{"compound": "wurtzite ZnO with 8.33% Cd on the cation sublattice", "system": "(0001) film, -2% epitaxial strain, one Zn44Cd4O48 SQS supercell, single-domain state", "method": "LDA", "remark": "not checked against measurements", "e33 [C/m²]": 1.13, "e31 [C/m²]": -0.84, "e15 [C/m²]": -0.63, "effective e31 of a clamped film [C/m²]": -1.40}
{"compound": "polar orthorhombic (Pca21) Hf0.5Zr0.5O2 with Al on 9.38% of the cation sites and V on 9.38% of the cation sites", "system": "zero stress, single Hf13Zr13Al3V3O64 SQS, single domain, axis 1 ∥ long axis, axis 3 ∥ P (fluorite reference)", "method": "r2SCAN+rVV10", "remark": "not checked against measurements; functionals disagree widely", "e33 [C/m²]": -1.68}
{"compound": "polar orthorhombic (Pca21) HfO2 with La on 9.38% of the cation sites and V on 9.38% of the cation sites", "system": "stress-free, one quasi-random Hf26La3V3O64 cell, single domain, axis 1 the long one and 3 along the polarization as counted from fluorite", "method": "PBEsol", "remark": "not checked against measurements; the polar phase is strongly distorted", "e33 [C/m²]": -2.23, "e31 [C/m²]": -4.45, "e32 [C/m²]": -2.58, "e15 [C/m²]": -0.52, "e24 [C/m²]": 0.76}
{"compound": "polar orthorhombic (Pca21) HfO2 with Y on 6.25% of the cation sites, Ce on 3.12% of the cation sites and compensating vacancies on 1.56% of the O sites", "system": "stress-free, one quasi-random Hf29Y2CeO63 cell, single domain, axis 1 the long one and 3 along the polarization as counted from fluorite", "method": "PBEsol", "remark": "not checked against measurements", "e33 [C/m²]": -1.25, "e31 [C/m²]": -1.23, "e32 [C/m²]": -1.35, "e15 [C/m²]": -0.14, "e24 [C/m²]": 0.65}